DFT results

PBE0-D3(BJ) on r²SCAN+rVV10 geometries gives the reaction Sn-O + H2O → Sn-OH + H-O of one molecule with one Sn-O bond in non-crystalline SnO₂ (bond selected as typical, Sn–O distance 2.22 Å, first shell of 7 O for the attacked Sn and 3 Sn for the leaving O, Sn–O–Sn angles involving the bond 113°, 139°) (remark: barely checked against measurements; a learned potential made the glass; other bonds change too; probably about 0.2 eV too low, to judge by coupled cluster on molecules; the search is unsure in glasses with a metal; the attacked bond doesn't fully break) a reaction barrier measured from the molecule's most stable state beside the bond of 1.36 eV.
RPBE//r²SCAN+rVV10 predicts that the reaction C2H5* + H* → C2H6(g) (recombinative desorption) at an adatom and the nearest rest atom (N-C2H5 and In-H) on (2×2) N-adatom reconstruction of InN(0001) (otherwise H-covered) (A = 1.30 nm² per surface cell) (remark: r2SCAN+rVV10 missed its lab check on barriers) has an energy barrier of 3.62 eV and an energy barrier of the reverse surface reaction, from adsorbed products of 2.51 eV.
r²SCAN+rVV10 gives the reaction I* + H* → HI(g) (recombinative desorption) at two bonded surface atoms (Ge-I and Sn-H) on otherwise H-covered Ge(110) (1.36 nm² cell) (remark: this method missed its lab check on barriers) an energy barrier of 1.60 eV, an energy barrier of the reverse surface reaction, from adsorbed products of 0.07 eV and an overall activation energy, largest rise from any state to a later one, with desorption included of 1.93 eV.
HSE06-D3(BJ)//r²SCAN+rVV10 gives the etch step (*Ge)2(*GeH)Ge(OH) + H2O(g) + H2O(g) → (*Ge)(*GeH)Ge(OH)2 + *GeH + H2O(g) (H2O breaking the Ge-Ge back bond, with a second H2O as the proton's relay) on (2×1)-reconstructed Ge(100) surface with one OH/H pair on every dimer and all OH on the same side of the row (at the Ge initially bonded to O at 1.80 Å and to Ge at 2.44, 2.45 and 2.52 Å, breaking its 2.45 Å bond, 1.28 nm² cell) (remark: r2SCAN+rVV10 missed its lab check on barriers) an activation barrier relative to the adsorbed reactants of 2.17 eV, a ΔE_TS vs. isolated reactants of 0.83 eV and a backward activation energy E_a,b (adsorbed products as reference) of 0.94 eV.